With PBEsol, we obtain for Ru₄Fe₂ZrSc₂Sb₃ (I4/mmm, no. 139) an E_f of -0.46 eV/atom.
With r2SCAN, we obtain for Ca₂Ba₂Sb₂O (I4/mmm, no. 139) an E_f of -1.90 eV/atom.
With rev-vdW-DF2, we obtain for HgSb₂S (R3m, no. 160) an E_f of 0.02 eV/atom.
Calculations on GaAuMn₂ (Fm3̄m, no. 225) with r2SCAN yield an E_f of -0.22 eV/atom.